Calculated properties

| Compound | Space group | System | Functional | Calculated E_gap [eV] |
|---|---|---|---|---|
| CSi₅ | I4̄m2, No. 119 | +2.25% shear strain between [100] and [001] | GGA-PBE | 0.00 |
| InScAl₂N₄ | P3m1, No. 156 | +2% biaxial strain in the (10-10) plane, other dimensions held | HSE | 2.47 |
| Ga₅AlAs₅P | P3m1, No. 156 | - | r²SCAN | 1.14 |
| Ba2HfZrO6 | P4/mmm | - | PBE0@PBE | 5.89 |